First-principles data

Si(111) with every top Si atom bearing a single Cl, etch step (*Si)3SiCl + HCl(g) → (*Si)2SiCl2 + *SiH (HCl breaking the Si-Si back bond), lateral cell area of 1.15 nm² / RPBE//r2SCAN+rVV10 (remark: not checked against measurements; other bonds change too) / reaction energy (from the separated reactants to the product) 2.06 eV
alpha-molybdenum(VI) oxide (#62), interstitial K / DD-RSH-CAM (remark: a lower state may be missing; the carriers may be the host's own; this method missed its lab check) / transition level above valence band (+1/0) 3.80 eV / transition level below conduction band (+1/0) 0.77 eV
O-deficient, Ba-doped monoclinic HfO2 (P21/c), 3.12% of cation sites holding Ba and 1.56% of O sites empty for charge neutrality, coherent with the (111) plane of the polar phase at 0% biaxial strain, in its own most stable orientation, one SQS supercell (Hf31BaO63) / LDA (remark: not checked against measurements) / mean static permittivity (at fixed strain) 23.1 / static permittivity normal to the film (at fixed strain, with its long axis at about 55° to the film's normal, its twofold axis at about 55° to the film's normal and the normal within its acute angle) 19.7 / mean optical permittivity 4.94 / lowest principal static permittivity (at fixed strain) 16.0 / middle principal static permittivity (at fixed strain) 21.4 / highest principal static permittivity (at fixed strain) 31.7
antiferrodistortive STO, substitutional Al impurity at the Ti site, charge -1, atom: O with 1 Ti at 1.92 Å, 1 Al at 1.93 Å and 4 Sr at 2.69 to 2.77 Å, 1.9 Å from the defect / r2SCAN / Bader charge of O (ground state) -1.42 e / change in the Bader charge of O (from the perfect crystal) -0.11 e